Simulation summary

rev-vdW-DF2//r2SCAN+rVV10 gives the reaction Br* + H* → HBr(g) (recombinative desorption) at two top atoms that face each other across a trough (Si-Br and Ge-H) on otherwise H-passivated Si(110) surface (simulation box cross-sectional area: 1.25 nm2) (remark: not checked against measurements) a reaction energy (to the separated products) of 2.85 eV.

r2SCAN ΔSCF predicts that a Zr(Hf)-N(i) pair in monoclinic hafnium oxide (space group #14) (charge +1, atom: O with 1 N at 1.46 Å, 2 Hf at 2.13 to 2.36 Å and 1 Zr at 2.23 Å, 1.5 Å from the defect) (remark: such values missed their lab check) has a core-level O 1s binding-energy shift (relative to the same site in the perfect crystal) of 2.40 eV, a core-level O 1s binding-energy shift (relative to the mean over O's sites in the perfect crystal) of 2.16 eV, an initial-state part of the O 1s shift (relative to the same site in the perfect crystal) of 2.43 eV and a final-state (screening) part of the O 1s shift (relative to the same site in the perfect crystal) of -0.03 eV.

r2SCAN+rVV10//rev-vdW-DF2 gives Al(CH3CH(CH2)CH3)2F* → Al(CH3CH(CH2)CH3)F* + CH3CH(CH2)CH3* on the Al-terminated Ni2Al3(10-11) surface (remark: this method puts whole depositions too far uphill) a reaction energy (each species adsorbed separately) of -0.26 eV.

RPBE on r2SCAN geometries predicts that phosphorus in place of an titanium atom in amorphous Ti42Si8N50 (arithmetic mean over sites) (remark: not checked against measurements; a learned potential made the glass; some hops differ from the host atom's; other atoms move most in some hops; sites were chosen for an easy hop of the host's atom) has an activation energy of the vacancy hop relative to Ti's own (barrier difference less binding) of -0.53 eV.

B3LYP-D4/C-PCM predicts that the earliest transition state on the aqueous HF2⁻ + NH4⁺ reaction path that cleaves the Si-N bond of the silicon nitride cluster Si(NH2)2F-NHSiH3 (3 further explicit waters, etchant at 1 mol/L, its parts already together, associative path; at this point: Si-F forms) has a magnitude of the imaginary frequency of 114 cm-1.

r2SCAN+rVV10 gives one F atom on free-standing graphene with a trivacancy (atom at the site where it lands) a distance from the sheet's mid-plane of 0.77 Å, a Bader charge of F of -0.67 e, a magnetic moment in the PAW sphere of F of 0.00 μB, a shortest distance from the guest F to the sheet's C of 1.34 Å, a largest displacement of an atom of the sheet of 0.42 Å and a net spin moment of 0.00 μB.

ωB97M-V/SMD//B3LYP-D4 predicts that the aqueous cleavage of the Ge-Ge bond of GeH(GeH3)2-GeH3 (a cluster model of germanium) by F⁻ with NH4⁺ (reactants plus 3 explicit H2O, preformed etchant complex conc. 1 M, direct non-adduct route) (remark: this method missed its lab check; no saddle was found, so a constrained structure stands in for it; in ωB97M-V/SMD it lies below a neighboring minimum, so is no barrier from that side) has a Gibbs energy of the first transition state relative to the separated reactants (Ge-F forms and Ge-Ge breaks, 25 °C) of 142.2 kJ/mol.

r2SCAN predicts that an In atom (bonded to 6 O; 3.94 Å from the defect) at interstitial H (charge +1; as a hydroxyl; nearest metals Ga at 2.4 Å, In at 2.6 Å, Ga at 2.7 Å, Ga at 3.1 Å and Ga at 3.2 Å) in amorphous In-Ga-Zn-O (In:Ga:Zn = 3:2:1) (remark: such values missed their lab check, which had only other elements; a learned potential made the glass; includes a lasting rearrangement of the glass) has a quadrupole coupling C_Q of ¹¹⁵In of -143 MHz and a field-gradient asymmetry η of 0.74.

rev-vdW-DF2//r2SCAN+rVV10 gives the reaction Si-H* + Co(iPr-amd)2 → Si-Co(iPr-amd)* + HiPr-amd (ligand exchange on a hydrogen-ended surface; iPr-amd = N,N'-diisopropylacetamidinato) on Si(100)-(2×1), with one H on each dimer atom (1.18 nm² cell) (remark: not checked against measurements; a structure isn't fully relaxed) an adsorption energy before reaction (negative if bound) of -0.80 eV, a reaction energy (from the separated reactants to the separated products) of 0.38 eV, a reaction energy (from the separated reactants to the separated products, at the best site found) of -0.50 eV and a reaction energy (from the separated reactants to the adsorbed products, before desorption) of -1.01 eV.

r2SCAN+rVV10 gives a 3-atom Pd cluster on TiN(111) capped by 1 ML O occupying the N sites of the following layer (lowest-energy 3D or upright configuration) (remark: an idealized termination) a shortest Pd-Pd distance within the cluster of 2.45 Å, a shortest distance to a surface O atom of 2.07 Å, a net Bader charge on the cluster of 0.49 e, a net Hirshfeld spin moment on the cluster of 0.8 μB and an adhesion energy against the free cluster frozen in this shape (positive if bound) of 1.93 eV.

RPBE on rescaled r2SCAN geometries predicts that one oxygen atom introduced into the amorphous W2C structure (in one cell, at the highest saddle of the easiest endless path, with nearby atoms W 1.95, W 1.99, W 2.07, W 2.38, W 2.47 Å away, without zero-point energy) (remark: not checked against measurements; for H in metallic glasses such barriers are mostly above the measured ones; a learned potential made the glass) has an activation energy of diffusion of 2.66 eV.

r2SCAN predicts that an O atom (bonded to 2 Ga and 1 Zn; 2.46 Å from the defect) at an O vacancy with one H 3.9 Å away (charge -1; as H on metal; the missing O was bonded to 1 Ga and 3 Zn; the metals nearest to the vacant site are Zn at 1.5 Å, Zn at 1.6 Å, Zn at 1.8 Å, Zn at 2.0 Å and Zn at 3.3 Å) in amorphous Ga-Zn mixed oxide with a molar Ga-to-Zn ratio of 1:2 (remark: such values missed their lab check; a learned potential made the glass; metals trap two of the electrons, and in HSE06 such forms are almost never as stable as charge +1) has a quadrupole coupling C_Q of ¹⁷O of -4.56 MHz and a field-gradient asymmetry η of 0.84.

PBEsol + non-self-consistent spin-orbit coupling on rescaled r2SCAN geometries predicts that a freestanding 4.03-nm-thick (110)-oriented thin film of OsAl (space group #221) (number of atomic layers: 19, T: 300 K, transport axis: [001]) (remark: not checked against measurements) has a ballistic conductance per width of 56.0 G₀/nm, a ballistic conductance per cross-sectional area of 1.08 ×10¹⁵ S/m², a ratio to the bulk's ballistic conductance per area of 0.890 and a ratio to the bulk's conductivity (at the same constant relaxation time) of 0.728.

r2SCAN + harmonic transition-state theory predicts that I migration by the interstitial mechanism in TiSi2 (space group Fddd) (at rest I takes a site of Si and pushes that atom out, with a the shortest axis and c the longest, in the fastest direction, along [001], under 1 bar of I2, as if the solution stayed dilute and no compound formed) (remark: not checked against measurements; the small cell strains the interstitial, raising its energy; the small cell strains the saddle, raising its energy; one saddle of the network is mostly a move of host atoms, with an assumed prefactor; one hop wasn't confirmed by a DFT saddle, so a barrier may be higher) has a log10 of the permeability in atoms/(m s) (100 °C) of -88.6, a log10 of the permeability in atoms/(m s) (400 °C) of -41.4 and a log10 of the permeability in atoms/(m s) (800 °C) of -19.4.

r2SCAN gives an O atom (bonded to 1 In and 2 Ga; 3.13 Å from the defect) at interstitial H (charge -1; as a hydroxyl; nearest metals In at 2.6 Å, Ga at 2.6 Å, In at 2.7 Å, Ga at 2.8 Å and In at 2.8 Å) in amorphous In-Ga-Zn-O (In:Ga:Zn = 2:3:1) (remark: not checked against measurements; a learned potential made the glass; metals trap two of the electrons, and in HSE06 such forms are almost never as stable as charge +1; includes a lasting rearrangement of the glass; without the cell's charged background, about 0.2 eV higher per unit of positive charge; with the core hole its sign may differ) an initial-state O 1s binding-energy shift (relative to its element's mean in the defect-free film) of -0.28 eV and an initial-state O 1s binding-energy shift (relative to the same atom without the defect) of -0.56 eV.

r2SCAN on r2SCAN+rVV10 geometries gives a Ta atom (bonded to 5 Cl, and to As of the surface) of intact adsorbed TaCl5 on bare GaAs(110) (coverage 0.74 per nm²) (remark: less sure, as electrons probably drifted into a level that the hole pulls down) a Bader charge of Ta (with the core hole, counting its charge) of 1.99 e and an adsorbate's gain of Bader electrons with the core hole (which overstates the charge transfer) of 0.74.

PBEsol ΔSCF on r2SCAN+rVV10 geometries gives a C atom (in C6H14N; bonded to 3 H and C; one of 4 alike) of the adsorbed product of the step Ge-H* + SiH3(NiPr2) → Ge-NiPr2* + SiH4 on Ge(100)-(2×1), with one H on each dimer atom (coverage 0.78 per nm²) (remark: the product may have lower forms) a core-level C 1s binding energy (from the vacuum level of the adsorbate-free surface, calibrated to one measured line) of 289.05 eV.

ωB97M-V/SMD//B3LYP-D4 gives the third intermediate in the aqueous cleavage of the Ge-Ge bond of Ge(OH)2F-GeH3 (a cluster model of germanium) by OH⁻ (3 further explicit waters, etchant at 1 mol/L, associative path; at this point: with the bond broken and a new group on the center) an intrinsic atomic orbital charge on the central Ge of 1.78 e and an intrinsic atomic orbital charge on the leaving Ge of -0.36 e.

r2SCAN gives a Hf(La)-V(O) pair in A-lanthanum oxide (most favourable atomic arrangement for each defect charge) (remark: not checked against measurements) a lowest principal value of the elastic dipole (positive if it expands the crystal) (charge +1, Fermi level at the valence band top) of -6.9 eV, a middle principal value of the elastic dipole (positive if it expands the crystal) (charge +1, Fermi level at the valence band top) of -5.0 eV and a highest principal value of the elastic dipole (positive if it expands the crystal) (charge +1, Fermi level at the valence band top) of 0.2 eV.

RPBE//rev-vdW-DF2 predicts that the reaction H2* → 2 H* on Al-terminated γ-TiAl(110) precovered with 7.3 I per nm² (slab area 1.37 × 10⁻¹⁴ cm² per cell) (remark: the surface itself rearranges; the layer rearranges into a lower form than its reference; an adsorbed state may be short-lived; counts from the reactant's rearranged layer; the search may have missed a lower arrangement of the layer; may include a further rebuilding of the surface; the saddle is mainly another motion than the bond's breaking) has an activation barrier from the adsorbed reactant of 1.05 eV and a reverse activation barrier from the separately adsorbed products of 2.50 eV.

r2SCAN on HSE06 geometries gives an Al(Zr)-H(i) pair in HZO (HfZrO4) (space group #7) (polar orthorhombic phase, Hf and Zr in alternate (001) planes, charge +1, spin 1/2, about C1 symmetry, nucleus: Zr with 7 O at 2.04 to 2.25 Å, 2.04 Å from the atom with the most spin) (remark: a lower, rearranged state exists; the isotropic part lacks core polarization; in a test radical the isotropic part was over 25% off the all-electron value) an axial ⁹¹Zr hyperfine coupling b (A∥ = a + 2b) of 0.60 MHz.

rev-vdW-DF2 predicts that the reaction Rh(hfac)(CO)2* → Rh(hfac)(CO)* + CO* on Rh(100) (hfac: hexafluoroacetylacetonate) has a Rh-C distance in the transition state (breaking bond) of 2.76 Å, a magnitude of the transition state's imaginary frequency (rigid slab) of 70 cm-1, a net Bader charge on the adsorbate in the transition state of -1.13 e and a zero-point correction to the forward barrier of -0.01 eV.

ωB97M-V//r2SCAN+rVV10 gives the ligand transfer F* + AlH(CH3)2 → H* + AlF(CH3)2, which hands H to a top In atom (originally bonded to 6 F) on InF3(01-12) (1.17 nm² cell) (remark: not checked against measurements) an adsorption energy before reaction (negative if bound) of -2.37 eV, a reaction energy (from the separated reactants to the separated products) of -0.63 eV, a reaction energy (from the separated reactants to the adsorbed products, before desorption) of -2.55 eV and a desorption energy of the gaseous product of 1.92 eV.

HSE06 on r2SCAN geometries predicts that α-Ga2O3 (R-3c) doped with H on 2.08% of the O sites (1.3×10²¹ cm⁻³) (neutral dopants arranged periodically, fixed undoped r2SCAN cell, without spin-orbit interaction) (remark: not checked against measurements) has a Fermi level above the conduction band edge (undoped host with as many electrons in jellium) of 1.335 eV.